DFT results

formula; space group; case; theory; volume [Å³ per atom]
tetragonal Ba2HfZrO6 (barium hafnium zirconium oxide); P4/mmm; -2.4% (110) biaxial strain; SCAN; 14.1